DFT results

formula  symmetry  case  theory  result
NbCoNi  Cmcm  -  HISS  calculated electronic band gap 0.00 eV
InVO4  Cmcm  +1% biaxial strain in the (001) plane  HSE06+BSE  Eb (lowest direct exciton) 1.170 eV; spectral position of the lowest-energy bright exciton 3.861 eV; 589 nm refractive index with excitonic contributions included 2.073